At the optB88-vdW level, ordered Hf0.75Zr0.25O2 (#38) (-1.6% strain applied along the [100] axis) shows an electron effective mass m* of 0.98 mₑ. At the DFT (PBE) level, Ca2SrTi3O9 (Amm2) shows an electron effective mass m* of 0.66 mₑ.